DFT results

| compound | symmetry | case | functional | remark | result |
|---|---|---|---|---|---|
| hexagonal HfB<sub>2</sub> | P6/mmm | molybdenum-for-hafnium substitution (Mo<sub>Hf</sub>), element-rich limits at μ<sub>i</sub> = μ<sub>i</sub>(pure element) or where a vacancy formation energy reaches zero, other compounds neglected | r²SCAN | not checked against measurements; may not be converged with the cell's size | Mo impurity formation energy in the Hf-rich limit, referenced to bulk Mo 2.56 eV; Mo impurity formation energy in the B-rich limit, referenced to bulk Mo -0.65 eV |
| shorted capacitor of wurtzite Al0.67Sc0.33N (0001) on Mo(110) and under Ti-ended TiN(111) | - | 8 cation planes thick, ordered alloy with zigzag chains of the rarer cation, bcc Mo and rock-salt TiN strained to fit the film, abrupt single-domain model, polarized away from the top interface | TASK on r2SCAN+rVV10 geometries | the same calculation in HSE06 missed its lab check; the top electrode is strained by up to 5.6% | electron barrier Φ<sub>e</sub> at the interface with negative bound polarization charge 0.92 eV; n-type SBH (polarization into the interface) 1.80 eV; Φ<sub>p</sub> (P pointing away from the interface) 3.08 eV; Φ<sub>p</sub> (P pointing toward the interface) 2.20 eV |
| cubic NbC | Fm-3m | manganese diffusing by the vacancy mechanism, occupying the C lattice site, associated with a missing C atom | optB86b-vdW on r2SCAN geometries | not checked against measurements; activation energies built on it missed their lab check | E<sub>m</sub> (3D) 2.01 eV; highest saddle-point energy for solute jumps, relative to the most stable solute–vacancy pair 0.92 eV |
| Fe on Ga's site near the interface of SiO2 on the polar faces of GaN | - | 3.2 Å into the GaN from interface 1, the Ga face, (0001), of GaN against SiO2 | HISS | one site in one model; shallow levels aren't counted | thermodynamically stable charge state for E<sub>F</sub> at the GaN valence band maximum 0.00 e; equilibrium charge state with E<sub>F</sub> at the conduction band edge of GaN -1 e |
| a-InGaZnO (In:Ga:Zn = 1:3:2) | - | Zn atom (bonded to 4 O; 3.72 Å from the defect) at interstitial H (charge -1; as H on metal; nearest metals Ga at 1.8 Å, In at 1.9 Å, Ga at 3.1 Å, Ga at 3.3 Å and Ga at 3.3 Å) | LAK on r2SCAN geometries | such values missed their lab check; a learned potential made the glass; usually not the lowest form at this charge; includes a lasting rearrangement of the glass | ⁶⁷Zn quadrupole coupling C_Q (eQV_zz/h) 23.2 MHz |
| HfZrO<sub>4</sub> | Pc | complex formed by a scandium-for-hafnium substitution and a tungsten-for-hafnium substitution (Sc<sub>Hf</sub>–W<sub>Hf</sub>), polar orthorhombic phase, Hf and Zr in alternate (001) planes, charge 0, spin 1/2, about C1 symmetry, nucleus: Zr with 7 O at 2.03 to 2.27 Å, 3.41 Å from the atom with the most spin | r2SCAN on HSE06 geometries | hardly checked against measurements for such a metal; the isotropic part is numerically unsure by about 3 MHz; the isotropic part lacks core polarization; in a test radical the isotropic part was over 25% off the all-electron value | a<sub>iso</sub>(⁹¹Zr) -5.49 MHz |
| pristine Rh(111) | - | C atom (bonded to N and 3 C) of intact adsorbed tBuNH2, surface coverage 1.01 nm⁻² | r2SCAN+rVV10 | - | d(C–N) 1.50 Å; shortest C–C bond length 1.52 Å; upper end of the C–C bond-length range 1.53 Å; height along the surface normal, measured from the adsorbate-free slab's topmost heavy atom 3.3 Å |
| a-InGaZnO (In:Ga:Zn = 4:2:3) | - | O atom (bonded to 1 In and 2 Ga; 2.84 Å from the defect) at an O vacancy holding one H (charge -1; as H on metal; the missing O was bonded to 1 In, 1 Ga and 2 Zn; nearest metals Ga at 1.7 Å, Zn at 1.9 Å, Zn at 1.9 Å, In at 2.6 Å and Ga at 3.2 Å) | LAK on r2SCAN geometries | such values missed their lab check; a learned potential made the glass; metals trap two of the electrons, and in HSE06 such forms are almost never as stable as charge +1 | NQCC C_Q for ¹⁷O 4.92 MHz |
| gas-phase dissociative ionization e⁻ + TaO(OH)(OtBu)2 → Ta(OH)(OtBu)2⁺ + O + 2 e⁻ | - | - | r2SCAN-D4//ωB97X-D3(BJ) | not checked against measurements | thermochemical threshold at 0 K 13.61 eV |
| silanol-terminated SiO<sub>2</sub> (α-cristobalite, (101) face) with 4.9 single ≡Si–OH sites per nm² | - | adsorbed product of the step O-Sb(NMe2)2* + H → O-Sb(NMe2)* + HNMe2 (earlier: Sb(NMe2)3 binds at O-H and loses NMe2 as HNMe2), surface coverage 0.61 nm⁻² | r2SCAN on r2SCAN+rVV10 geometries | the product may have lower forms | adsorption-induced vacuum level shift ΔE<sub>vac</sub> (relative to the surface without adsorbate) -0.28 eV |
| wurtzite AlN | P63mc | Hf on Al's site next to S on N's site, charge +1, spin 1/2, about Cs symmetry, nucleus: S with 3 Al at 2.21 Å and 1 Hf at 2.41 Å, part of the defect, 2.41 Å from the atom with the most spin | HSE | the isotropic part lacks core polarization | isotropic ³³S hyperfine constant -12.5 MHz; ³³S axial hyperfine coupling constant b (where A∥ = a + 2b) -0.86 MHz |
| amorphous GeSe2 | - | one HF molecule, at one cell's lowest site, centred 2.86 Å from the nearest atom of the undisturbed glass, closest contact H to Se 2.14 Å | PBE0-D3(BJ) on r2SCAN+rVV10 geometries | not checked against measurements; a learned potential made the glass | solution energy (relative to the free gas, negative if bound) -0.52 eV |